Within DFT (PBEsol), CuMn₂InTe₄ (I4̄2m) is found to have a hole effective mass mh* harmonically averaged over directions of 0.616 m_e and a maximum atom-resolved spin moment of 4.409 μ_B. Within r2SCAN meta-GGA, anatase titanium(IV) oxide (remark: doubtful: it includes the strain energy of another functional's geometry) is found to have an E_form of -3.37 eV atom⁻¹. Experimentally, TiO2 (I41/amd) has a formation enthalpy of -939.7 kJ/mol (anatase, 298 K).